Calculated properties

cluster of 6 Mn atoms on Pt(111), lowest-energy geometry found, no chemical reaction with the support / DFT (PBEsol) (remark: the same calculation in r2SCAN+rVV10 missed its lab check) / binding energy per atom against isolated adatoms (positive if bound) 0.00 eV / energy to detach one atom as an isolated adatom 0.00 eV / binding energy per atom against free atoms (positive if bound) 4.37 eV / energy to split into adsorbed clusters of 4 and 2 atoms 0.14 eV / energy to split into adsorbed clusters of 3 and 3 atoms 0.04 eV
gas-phase reaction SiF3OH + H2O → SiF2(OH)2 + HF / ωB97M-V//ωB97X-D3(BJ) (remark: this method missed its lab check on activation energies) / activation enthalpy at 298 K (from separated reactants, singlet path) 86.5 kJ/mol
InGaZnO4 in a low-density amorphous state at 4.75 g/cm³, O atom (neighbours Ga at 1.86 Å (which has 4 O), Zn at 2.04 Å (4 O), Zn at 2.12 Å (4 O), In at 2.34 Å (6 O)), quenched structure 8, no defects, broadening of 1 eV, energy axis shifted so the ZnO peak matches experiment / LAK with a full core hole on r2SCAN geometries (remark: not checked against measurements; a learned potential made the glass) / peak cross-section of the O K-edge absorption (1st of 3 peaks) 0.77 Mb / peak cross-section of the O K-edge absorption (2nd of 3 peaks) 1.08 Mb / peak cross-section of the O K-edge absorption (3rd of 3 peaks) 0.48 Mb
sinoite (Si2N2O), N-on-O antisite complexed with substitutional Al on the Si site, Q = 0, S = 1, ~C1 / r2SCAN on HSE06 geometries / net spin on all the Al atoms -0.01 electrons / net spin on all the N atoms 1.98 electrons / net spin on all the O atoms 0.03 electrons / net spin on all the Si atoms 0.00 electrons
diamond (111) (H-terminated apart from the reacting site), reaction PH3(g) → PH2* + H* (dissociative adsorption) at two neighbouring top atoms (bare C and bare C), 0.88 nm² slab cell / RPBE//r2SCAN+rVV10 (remark: r2SCAN+rVV10 missed its lab check on barriers; a spin crossing wasn't calculated; a structure isn't fully relaxed; its electronic state is in doubt) / transition-state energy (relative to the separated reactants) 0.17 eV
reaction SiH3Cl* → SiH2Cl* + H* on Si-terminated PtSi(011) (axes b < a < c) precovered with 3.8 CH2CHCH2 per nm², simulation cell of 1.58 nm² in the surface plane / optB88-vdW//rev-vdW-DF2 (remark: the same calculation in rev-vdW-DF2 missed its lab check on clean surfaces' barriers) / activation barrier from the adsorbed reactant 0.70 eV / reverse activation barrier from the separately adsorbed products 1.37 eV / energy of the transition state relative to the gas-phase reactant 0.22 eV
SiClN(C(CH3)(NCH(CH3)2))(CH(CH3)2) adsorbed on Ni/Si-terminated NiSi(010) (axes b < a < c) / rev-vdW-DF2 (remark: this method missed its lab check) / formation energy (against CH4(g), NH3(g), SiH4(g), HCl(g) and H2(g)) 3.37 eV
cluster of 6 Mn atoms on the bare GaAs(110) surface, energetically preferred flat adsorption geometry / r2SCAN+rVV10 (remark: its magnetic state differs between methods; the flat form isn't level) / shortest Mn-Mn distance within the cluster 2.67 Å / shortest distance to a surface As atom 2.50 Å / net Bader charge on the cluster 2.91 e / net Hirshfeld spin moment on the cluster 25.5 μB / adhesion energy against the free cluster frozen in this shape (positive if bound) 9.91 eV
cubic Y2O3 (Ia-3), Zr on Y's site next to a vacancy of O, charge 0, spin 1/2, on the Y site with 6 O at a mean 2.28 Å, about C1 symmetry, nucleus: Y with 5 O at 2.26 to 2.32 Å, 3.75 Å from the atom with the most spin / r2SCAN on HSE06 geometries / net spin on the atom (in its Voronoi cell) 0.174 electrons
amorphous In-Ga-Zn oxide (In:Ga:Zn = 3:2:1), In atom (bonded to 6 O at 2.09 to 2.43 Å), defect-free, quenched sample 3 / r2SCAN meta-GGA (remark: such values missed their lab check, which had only other elements; a learned potential made the glass; the sign means little, as η is near 1) / quadrupole coupling C_Q of ¹¹⁵In 255 MHz / field-gradient asymmetry η 0.92
wurtzite GaN (P63mc), Li on Ga's site next to Si on Ga's site, charge -1, atom: Li with 4 N at 2.01 to 2.13 Å, part of the defect / PBEsol ΔSCF on r2SCAN geometries (remark: such values missed their lab check, which had only other elements) / core-level Li 1s binding-energy shift (relative to Li on Ga's site at charge -2) 0.61 eV
ferroelectric orthorhombic HfO2, substitutional Ti on the Hf site complexed with substitutional C on the O site, charge +1, spin 1/2, on the O site with 3 Hf at a mean 2.10 Å, about C1 symmetry, nucleus: O with 2 Hf at 2.03 to 2.08 Å and 1 Ti at 2.17 Å, 2.78 Å from the atom with the most spin / HSE06 hybrid DFT (remark: this charge is never the stable one; the electron may be partly the host's own) / isotropic ¹⁷O hyperfine coupling a -7.46 MHz / axial ¹⁷O hyperfine coupling b (A∥ = a + 2b) -3.39 MHz / quadrupole coupling eQVzz/h of ¹⁷O -1.80 MHz / field-gradient asymmetry η 0.86 / net spin on the atom (in its Voronoi cell) 0.023 electrons / net s spin on the atom (in its PAW sphere) 0.001 electrons
a-In–Ga–Zn–O with cation ratio In:Ga:Zn = 1:3:2, In atom (bonded to 6 O at 2.12 to 2.24 Å), defect-free quenched configuration #6 / r2SCAN meta-GGA (remark: such values missed their lab check, which had only other elements; a learned potential made the glass) / quadrupole coupling C_Q of ¹¹⁵In 137 MHz / field-gradient asymmetry η 0.73
gaseous Hf(NMe2)(OEt), name: (dimethylamido)(ethoxo)hafnium / binary-encounter-Bethe (BEB) theory on G0W0 levels//ωB97X-D3(BJ) (remark: not checked against measurements) / electron-impact ionization rate coefficient (Maxwellian electrons, kT = 2 eV) 2.9e-15 m³/s / electron-impact ionization rate coefficient (Maxwellian electrons, kT = 3 eV) 1.2e-14 m³/s / electron-impact ionization rate coefficient (Maxwellian electrons, kT = 5 eV) 5e-14 m³/s / electron-impact ionization rate coefficient (Maxwellian electrons, kT = 10 eV) 1.9e-13 m³/s
2H-MoS2 (No. 194), interstitial H atom, total magnetization (μB): 0 for q = +1, 1 for q = 0 / HSE06 hybrid DFT (remark: one vibration describes it poorly; such barriers missed their lab check, and real ones can be far lower) / classical capture barrier from the configuration-coordinate curves (hole capture at charge 0) 0.10 eV
diamond cubic Si (No. 227), substitutional Pt dopant complexed with a substitutional As dopant, total magnetization (μB): 1 for q = 0, 2 for q = -1 / r2SCAN meta-GGA (remark: the spin is unsure; one charge would lose its carrier to a band; from an extrapolated curve; such barriers missed their lab check, and real ones can be far lower) / classical capture barrier from the configuration-coordinate curves (hole capture at charge -1) 2.31 eV